Calculated properties

Formula & Case & Functional & Remark & Result \\
\hline
amorphous InGaZnO4 & O atom (bonded to 2 In and 2 Zn; 3.32 Å from the defect) at interstitial H (charge -1; as a hydroxyl; nearest metals Ga at 2.4 Å, Ga at 2.5 Å, Zn at 2.8 Å, Ga at 2.9 Å and Ga at 3.1 Å) & LAK on r2SCAN geometries & such values missed their lab check; a learned potential made the glass; metals trap two of the electrons, and in HSE06 such forms are almost never as stable as charge +1 & ¹⁷O NMR quadrupolar coupling parameter C_Q 2.06 MHz \\
α-cristobalite SiO$_2$(101) surface with a single-silanol density of 4.9 nm⁻² & reaction O-AlMe(OiPr)* + O3 → O-AlMe(OCMe2-OOOH)* (oxidant's insertion; following O-H* + AlMe2(OiPr) → O-AlMe(OiPr)* + CH4; the grafted Al is bonded to one O and one OH of the surface), 1.63 nm² cell & RPBE//r2SCAN+rVV10 & not checked against measurements; a lower path may exist; a spin crossing wasn't calculated; one determinant describes ozone poorly; the saddle covers only part of the step & activation energy from the adsorbed state 0.32 eV; E$_{TS}$ − E(separated reactants) 0.40 eV \\